Task: estimate the GGA-PBEsol result for Ta2Co (I4/mcm) (remark: without LO-TO splitting).
Answer: ω_max(Γ) 333 cm⁻¹

Q: What does r²SCAN give for intermetallic PdAu₂Sn₄ (R3̄m, #166) (+1% uniaxial strain along [0001])?
A: The DOS within ~0.2 eV of EF is 0.399 states/eV per atom, the E(ε) − E(0) is 0.416 meV per atom and the uniaxial tensile stress (negative in compression) is 0.675 GPa.